Simulation summary

HSEsol run on zinc-blende AlAs [F-43m], (110) surface, 4.0 Å film finished: calculated electronic band gap = 2.68 eV; vs experimental value: bulk AlAs (F-43m): band gap 2.16 eV (298 K)